DFT results

C₃Hf₂NTi₂ [R3̄m] / PBEsol / density of states within about 0.4 eV of the Fermi level 0.242 states/eV per atom
Co3PdNi2 [P-6m2], (11-20) surface, 6.3 Å film / EAM (force field) / surface energy 1.97 J/m²
BaInTaO5 [C2/c], (010) surface, 9.7 Å film / HSE06 / ionization energy 6.05 eV
O′3-type Co₂Na₃O₆Sb, (010) surface, 13.6-Å-thick slab / r2SCAN+rVV10 / largest spin moment on one atom 2.637 μB
ordered CdS₀.₆Se₀.₄ [C2], Ag on the Cd site (site 1 of 3), 1 of 15 replaced / HSE06 / calculated widest gap near the Fermi level 1.661 eV / calculated gap between filled and empty levels 0.000 eV
ordered Mg₀.₄Hg₀.₆Te₀.₅S₀.₃Se₀.₂ [C2] / PBEsol / volume 29.6 Å³ per atom
ordered Sn₀.₇₅Ge₀.₂₅S₀.₂₅Se₁.₇₅ [Cm], ultrathin sheet, 2 layers thick / r2SCAN / calculated smallest direct gap 0.829 eV
C₇Hf₃Ta₄ [P1], neutral C vacancy (site 1 of 7), 42 atoms per supercell, pure elements as reference / PBEsol (remark: doubtful: it relaxed to a cell whose proportions differ from the given one's by over 8%) / formation energy 0.63 eV
F₆MgNaRb₂ [I4/mmm], Cs on the Rb site, 1 of 6 replaced / LDA / density of states within about 0.4 eV of the Fermi level 1.391 states/eV per atom
Ru3CoNi2Al6 [Amm2], Au substituting for Ru (next to 8 Al, 2 Co, 1 Ni and 3 Ru), 1 in 6 / WC / density of states within about 0.4 eV of the Fermi level 0.391 states/eV per atom
CrSe₈V₃ [R3̄m], Sb on the Se site (next to 1 Cr and 2 V), 1 of 16 replaced / rVV10 (remark: doubtful) / density of states within about 0.4 eV of the Fermi level 0.690 states/eV per atom / spin polarisation near the Fermi level -7.59 % / net spin moment of the cell 2.984 μB / largest spin moment on one atom 2.288 μB
paramelaconite (Cu₄O₃), As on the O site (site 2 of 2), As doping level: 16.7% / PBEsol / density of states within about 0.4 eV of the Fermi level 0.416 states/eV per atom / net spin moment of the cell 0.000 μB / largest spin moment on one atom 0.000 μB
monoclinic InO₄V [C2/m], Te on the In site (site 1 of 2), Te doping level: 12.5% / PBEsol / net spin moment of the cell 1 μB / largest spin moment on one atom 0.129 μB
AuNb₂, thin (100)-oriented layer, roughly 8 angstroms thick / HSE06 (remark: doubtful: the average over energy may be far from the value at the Fermi level itself, and can even change the other way) / density of states within about 0.2 eV of the Fermi level 0.429 states/eV per atom
BeCrLa₃S₇ [P6₃], neutral S vacancy (site 3 of 3), 24 atoms per supercell, pure elements as reference / r2SCAN (remark: not the ground state) / formation energy 2.91 eV
K₂N₆NiO₁₂Sr [Fm3̄], neutral K vacancy, 44 atoms per supercell, pure elements as reference / PBEsol / formation energy 3.23 eV